{"formula": "melt-quenched amorphous InGaZnO4 (quench rate 3 K/ps)", "case": "O atom (bonded to 3 In and 1 Ga; 3.05 Å from the defect) at an O vacancy (charge 0; the missing O was bonded to 1 In, 1 Ga and 2 Zn; nearest metals Zn at 1.7 Å, Ga at 1.8 Å, Zn at 2.3 Å, In at 2.4 Å and Zn at 2.9 Å)", "xc": "r2SCAN meta-GGA", "remark": "such values missed their lab check; a learned potential made the glass", "¹⁷O quadrupole coupling C_Q (eQV_zz/h) [MHz]": -1.88, "EFG asymmetry parameter η": 0.48}